DFT results

r2SCAN meta-GGA run on Sr6BeSi6O18 (P1) finished: atomic volume = 14.3 A^3/atom
r2SCAN meta-GGA run on tetragonal HfTiAs (I4/mmm) finished: modulus of rigidity = 77 GPa, Young's modulus E = 198 GPa